Calculated properties

The Fe_i^0 defect in monoclinic FeAl5 [P21/m, #11] (36-atom host supercell) was studied in r2SCAN, where its largest displacement of a host atom equals 0.606 Å.
The C_i^0 defect in hexagonal CeIrAlH2 [P63/mmc, #194] (30-atom host supercell) was studied in PBEsol, where its largest displacement of a host atom equals 1.249 Å.